At the r2SCAN level, magnesium zirconium nitride (Mg4ZrN4) in P-1 (evaluated at temperature T = 300 K) shows a cubic forces at classical thermal displacements percent of harmonic of 14, a four phonon percent of heat carrying phonons scattering of 11 and a tunnelling percent of conductivity of 8.
According to r²SCAN+U and HSE06, SrFeF4 in I4/mcm has a strongest infrared line of 420 cm-1, a strongest infrared line's intensity of 339 km/mol, a total infrared intensity of 1351 km/mol and a highest polar longitudinal frequency of 531 cm-1.